Calculated properties

bare molybdenum(110), trimethylindium adsorbed on a full inhibitor layer of butanethiol (bound by BuSH → C4H9S* + ½ H2; 5.9 per nm²), 1.54 nm² cell / r²SCAN+rVV10 (remark: not checked against measurements) / molecular adsorption energy, E(surface + molecule) − E(surface) − E(molecule) -0.46 eV
a-SiO2 (4.1 OH/nm²), MoO2Cl2 adsorbed on a full inhibitor layer of CF3COOH (bound by CF3COOH + OH* → C2O2F3* + H2O; 3.4 per nm²), 1.45 nm² cell / rev-vdW-DF2//r²SCAN+rVV10 (remark: not checked against measurements; one patch of a glass that a learned potential made; the slab has a lower form) / molecular adsorption energy, E(surface + molecule) − E(surface) − E(molecule) -0.34 eV
native oxide of tungsten, modeled as amorphous WO3 with 4.1 OH per nm², acetic acid adsorbed, 1.46 nm² cell / rev-vdW-DF2//r²SCAN+rVV10 (remark: not checked against measurements; one patch of a glass that a learned potential made) / molecular adsorption energy, E(surface + molecule) − E(surface) − E(molecule) -1.04 eV
bare ruthenium(0001), tetrakis(dimethylamido)hafnium adsorbed on a full inhibitor layer of (dimethylamino)trimethylsilane (bound by SiMe3(NMe2) → SiC5H14N* + ½ H2; 1.9 per nm²), less one molecule per cell,, 1.57 nm² cell / optB88-vdW//r²SCAN+rVV10 (remark: not checked against measurements) / molecular adsorption energy, E(surface + molecule) − E(surface) − E(molecule) -1.92 eV
a-HfO2 (6.7 OH/nm²), HfCl4 adsorbed on a full inhibitor layer of (dimethylamino)trimethylsilane (bound by SiMe3(NMe2) + H* → SiC3H9* + C2H7N; 2.5 per nm²), 1.19 nm² cell / HSE06-D3(BJ)//r²SCAN+rVV10 (remark: not checked against measurements; one patch of a glass that a learned potential made) / molecular adsorption energy, E(surface + molecule) − E(surface) − E(molecule) -1.51 eV
β-Si3N4(0001) with 6.0 OH/nm² and 6.0 NH/nm², Hf(NO3)4 adsorbed, 1.50 nm² cell / r²SCAN+rVV10 (remark: not checked against measurements; includes a surface proton's move; the slab has a lower form) / molecular adsorption energy, E(surface + molecule) − E(surface) − E(molecule) -1.85 eV
bare TiN(100), bis(ethylcyclopentadienyl)ruthenium adsorbed on a full inhibitor layer of chlorotrimethylsilane (bound by SiMe3Cl → SiC3H9* + Cl*; 2.2 per nm²), less one molecule per cell,, 1.78 nm² cell / r²SCAN+rVV10 (remark: not checked against measurements) / molecular adsorption energy, E(surface + molecule) − E(surface) − E(molecule) -1.60 eV
bare tungsten(110), NH3 adsorbed on a full inhibitor layer of acetylacetone (enol) (bound by Hacac → C5H7O2* + ½ H2; 2.7 per nm²), 1.48 nm² cell / r²SCAN+rVV10 (remark: this method missed its lab check on layers' densities and losses) / molecular adsorption energy, E(surface + molecule) − E(surface) − E(molecule) -0.44 eV
a-Al2O3 (7.2 OH/nm²), H2 adsorbed on a full inhibitor layer of ethanethiol (bound by EtSH + OH* → C2H5S* + H2O; 4.5 per nm²), 1.11 nm² cell / r²SCAN+rVV10 (remark: this method missed its lab check on layers' densities and losses; one patch of a glass that a learned potential made; the slab has a lower form) / molecular adsorption energy, E(surface + molecule) − E(surface) − E(molecule) -0.05 eV
bare copper(111), tricarbonyl(trimethylenemethane)ruthenium adsorbed on a full inhibitor layer of hexanethiol (bound by HexSH → C6H13S* + ½ H2; 6.1 per nm²), less one molecule per cell,, 1.48 nm² cell / optB88-vdW//r²SCAN+rVV10 (remark: not checked against measurements) / molecular adsorption energy, E(surface + molecule) − E(surface) − E(molecule) -0.75 eV